{"compound": "amorphous silicon-selenium-sulfur (14 at.% Si, 42 at.% Se and 44 at.% S)", "method": "r²SCAN with HSE06's shift", "remark": "a learned potential made the glass", "refractive index at 1550 nm": 2.155}
{"compound": "amorphous germanium-tellurium-sulfur (31 at.% Ge, 38 at.% Te and 31 at.% S)", "method": "r²SCAN with HSE06's shift", "remark": "a learned potential made the glass", "refractive index at 1550 nm": 3.157}
{"compound": "amorphous Ge25As14Se61", "method": "r²SCAN with HSE06's shift", "remark": "a learned potential made the glass", "refractive index at 1550 nm": 2.646}
{"compound": "amorphous germanium-arsenic-tellurium-sulfur (27 at.% Ge, 26 at.% As, 35 at.% Te and 12 at.% S)", "method": "r²SCAN with HSE06's shift", "remark": "a learned potential made the glass", "refractive index at 1550 nm": 3.805}
{"compound": "amorphous gallium-arsenic-tellurium (24 at.% Ga, 26 at.% As and 50 at.% Te)", "method": "r²SCAN with HSE06's shift", "remark": "a learned potential made the glass", "refractive index at 1550 nm": 3.712}
{"compound": "amorphous Si42Ge27Se26Te5", "method": "r²SCAN with HSE06's shift", "remark": "a learned potential made the glass", "refractive index at 1550 nm": 3.549}
{"compound": "amorphous Ge3Sb4Te3", "method": "r²SCAN with HSE06's shift", "remark": "a learned potential made the glass", "refractive index at 1550 nm": 5.583}
{"compound": "amorphous Ge32Sb27Se41", "method": "r²SCAN with HSE06's shift", "remark": "a learned potential made the glass", "refractive index at 1550 nm": 4.196}
{"compound": "amorphous Ge32Se58Te10", "method": "r²SCAN with HSE06's shift", "remark": "a learned potential made the glass", "refractive index at 1550 nm": 2.644}
{"compound": "amorphous indium-germanium-tellurium (16 at.% In, 22 at.% Ge and 62 at.% Te)", "method": "r²SCAN with HSE06's shift", "remark": "a learned potential made the glass", "refractive index at 1550 nm": 4.201}
{"compound": "amorphous Ga9Te69Se22", "method": "r²SCAN with HSE06's shift", "remark": "a learned potential made the glass", "refractive index at 1550 nm": 4.399}
{"compound": "amorphous As5Te88Se7", "method": "r²SCAN with HSE06's shift", "remark": "a learned potential made the glass", "refractive index at 1550 nm": 5.029}
{"compound": "amorphous tin-germanium-tellurium (6 at.% Sn, 50 at.% Ge and 44 at.% Te)", "method": "r²SCAN with HSE06's shift", "remark": "a learned potential made the glass", "refractive index at 1550 nm": 4.876}
{"compound": "amorphous tin-tellurium (13 at.% Sn and 87 at.% Te)", "method": "r²SCAN with HSE06's shift", "remark": "a learned potential made the glass", "refractive index at 1550 nm": 5.155}
{"compound": "amorphous Ge27S73", "method": "r²SCAN with HSE06's shift", "remark": "a learned potential made the glass", "refractive index at 1550 nm": 2.020}
{"compound": "amorphous germanium-antimony-tellurium-selenium (12 at.% Ge, 15 at.% Sb, 42 at.% Te and 31 at.% Se)", "method": "r²SCAN with HSE06's shift", "remark": "a learned potential made the glass", "refractive index at 1550 nm": 3.661}